Computed values

Formula  System  Method  Remark  Result
bare TiN(100)  reaction RuO4 → RuO3* + O* at a full inhibitor layer of pyridine (bound by pyridine → C5H4N* + ½ H2; 4.5 per nm²), 1.78 nm² cell  optB88-vdW//r2SCAN+rVV10  not checked against measurements; its electronic state is in doubt; other bonds change too  reaction energy (from the separated reactants to the adsorbed products) -5.49 eV
amorphous SiO2 with 4.1 OH per nm²  reaction O-H* + (O)2WCl3* → (O)3WCl2* + HCl (later ligand exchange; following O-H* + WCl5 → O-WCl4* + HCl and then O-H* + O-WCl4* → (O)2WCl3* + HCl; the grafted W is bonded to two O of the surface), 1.45 nm² cell  RPBE//r2SCAN+rVV10  not checked against measurements; may be largely strain; one patch of a glass that a learned potential made  reaction energy (to the separated products) 0.77 eV; reaction energy (to the adsorbed products, before desorption) 0.91 eV; desorption energy of the gaseous product -0.14 eV
silicon-rich hydrogenated amorphous silicon nitride (SiN:H) with 13% H (modelled as Si52N56H16)  reaction Si-H + HF → Si-F + H2 of one molecule with one Si-H bond, at one 1.49 Å bond picked for a low product, with the attacked Si bonded to 1 H and 3 N, and the leaving H to 1 Si  PBE0-D3(BJ) on r2SCAN+rVV10 geometries  the same calculation in r2SCAN+rVV10 missed its lab check on reaction energies; the glass is a bond-switching model  reaction energy (from the free gas and the empty glass, with the by-product removed to the gas, negative if favourable) -1.38 eV
Cu2O(100) with 5.6 bridging OH per nm² (a model of copper's native oxide)  reaction Ru(cymene)(chd) → Ru(cymene)* + chd (with one of the surface's OH pulled off it and onto the Ru in the product's settled form; Ru(cymene)(chd) = (1,3-cyclohexadiene)(p-cymene)ruthenium), 1.43 nm² cell  optB88-vdW//r2SCAN+rVV10  not checked against measurements  reaction energy (from the separated reactants to the adsorbed products) -0.08 eV; reaction energy (from the separated reactants to the separated products) 0.79 eV; reaction energy (from the separated reactants to the separated products, with the surface annealed) 0.64 eV; desorption energy of the gaseous product 0.86 eV
amorphous Ta2O5 with 4.7 OH per nm²  reaction MoCl5 → MoCl4* + Cl* at a full inhibitor layer of ethanol (bound by EtOH + OH* → C2H5O* + H2O; 4.7 per nm²), less one molecule per cell,, 1.27 nm² cell  r2SCAN+rVV10  not checked against measurements; one patch of a glass that a learned potential made; other bonds change too; the slab has a lower form  reaction energy (from the separated reactants to the adsorbed products) -0.24 eV
splitting of chemisorbed SiHI into adsorbed SiI and a hydrogen adatom on Si-terminated MoSi2(112) with the tetragonal structure  -  r2SCAN+rVV10//rev-vdW-DF2  not checked against measurements; the surface itself rearranges  reaction energy (each species adsorbed separately) -0.20 eV
bare ruthenium(0001)  reaction SiMe2(nBu)(NMe2) → C8H20NSi* + H* (by C-H scission; SiMe2(nBu)(NMe2) = butyl(dimethylamino)dimethylsilane), A = 1.01 nm² per cell  rev-vdW-DF2//r2SCAN+rVV10  not checked against measurements  reaction energy (from the separated reactants to the adsorbed products, with the surface annealed) -2.10 eV
reaction RhF* + H* → Rh* + HF* on Si-terminated MnP-type RhSi(011) (axes b < a < c)  -  rev-vdW-DF2  this method puts whole depositions too far uphill; a bond is so stretched that an adsorbate may be little more than its pieces  reaction energy (each species adsorbed separately) 0.74 eV